{"compound": "[PtCl(OH)(H2O)2] in aqueous solution", "system": "square planar, singlet", "method": "ωB97M-V/SMD//B3LYP-D4 with no outer waters", "WBI(Pt–Cl)": 0.56, "Pt–hydroxido Wiberg BO": 0.57, "Pt–OH2 Wiberg bond index": 0.27}
{"compound": "[PtCl(H2O)3]+ in aqueous media", "system": "square planar, singlet", "method": "ωB97M-V/SMD//B3LYP-D4 with no outer waters", "WBI(Pt–Cl)": 0.59, "smallest Pt–O(water) Wiberg bond index (WBI)": 0.28, "maximum platinum–water bond order (Wiberg)": 0.37}